Cl₆Cs₂NaTl₃ (space group C2/m) by r2SCAN+rVV10 -> first-neighbor distance r(Na–Cl) 2.84 Å, first-neighbor distance r(Tl–Cl) 3.05 Å, first-neighbor distance r(Cs–Cl) 3.36 Å